Computed values

Crystal & Space group & Method & E$_{form}$ [eV per atom] \\
\hline
Cs2LiAsO4 & Cmc21 & DFT-r2SCAN & -1.94 \\
In$_{17}$WMo$_{3}$O$_{36}$ & P1, no. 1 & DFT-r2SCAN & -1.88 \\
Ta2Re3Mn & P63/mmc & DFT-r2SCAN & -0.20 \\
Ag$_{16}$Cd$_{8}$RhSi$_{7}$O$_{32}$ & P1, no. 1 & r2SCANh & -1.36 \\
AlGeTe$_{3}$ & P$\bar{3}$1m, no. 162 & r2SCAN+rVV10 & -0.29 \\
LuAl$_{3}$C$_{3}$ & P6$_{3}$/mmc, no. 194 & DFT-r2SCAN & -0.47 \\
Hg4ZnSe5 & R3m & r2SCANh & -0.39 \\
Ho3CoO6 & Cmc21 & r2SCAN+rVV10 & -3.29 \\